Computed values

## HfFe4Al (F-43m), spins parallel
DFT (PBEsol) results
density of electronic states g(E) within roughly 0.2 eV on either side of the Fermi level: 0.719 states/eV per atom
spin polarization P close to the Fermi level: 6.29 %
highest spin magnetic moment among all atomic sites: 1.527 μB

## Rh<sub>3</sub>Zn<sub>2</sub>Sb (P-3m1), -2.4% [11-20] uniaxial strain
DFT (PBEsol) results
cell volume per atom: 14.4 A^3/atom

## Ni<sub>3</sub>In (P6<sub>3</sub>/mmc), pressure: 12 GPa
PBEsol+DMFT results
highest long-lived on-site d-electron moment in the paramagnetic (PM) phase: 0.157 μB
largest instantaneous d-shell moment m<sub>inst</sub>: 0.993 μB
quasiparticle mass renormalization: 1.747

## C12H12Cl4AuN2 (P-1)
HSE06+D3(BJ) results
remark: doubtful: it includes the strain energy of another functional's geometry
E<sub>f</sub>: -0.16 eV/atom

## Ba<sub>2</sub>Pd<sub>3</sub>O<sub>5</sub> (Cmmm)
DFT (PBEsol) results
density of electronic states g(E) within roughly 0.2 eV on either side of the Fermi level: 0.604 states/eV per atom

## fcc Ar (Fm-3m), at 1.5 GPa
HSE06+BSE results
binding energy E<sub>b</sub> of the lowest-energy direct exciton: 1.901 eV
E<sub>opt</sub> (first bright exciton): 8.622 eV
refractive index at 589 nm including excitonic effects: 1.490
expt.: Ar (solid, Fm-3m) at ambient pressure: exciton binding energy = 2.1 eV (Frenkel exciton, gap minus lowest exciton energy), refractive index = 1.29 (at 488 nm, 60 K)

## PtAl<sub>4</sub>Ge (P4/mmm)
r2SCAN+SOC results
density of electronic states g(E) within roughly 0.2 eV on either side of the Fermi level: 0.187 states/eV per atom

## AgBi<sub>2</sub>S<sub>3</sub>Cl (P2<sub>1</sub>/m), (001) in-plane biaxial strain of +1%
PBE0@PBE results
theoretical minimum vertical band gap: 2.548 eV

## NbSi<sub>2</sub>O<sub>6</sub> (P-31m), uniaxial strain ∥ [0001]: +1.5%, transverse dimensions constant
BLYP results
density of electronic states g(E) within roughly 0.2 eV on either side of the Fermi level: 0.650 states/eV per atom

## BaNiGe<sub>2</sub> (R-3m)
DFT (r2SCAN) results
theoretical energy gap: 0.00 eV

## FePbTeO<sub>6</sub> (P-31c)
mBEEF results
magnetization M: 0.22 μB/atom

## InSbSSe2 (P3m1), +0.5% uniaxial strain along [11-20]
HSE06+D3(BJ) results
theoretical energy gap: 0.84 eV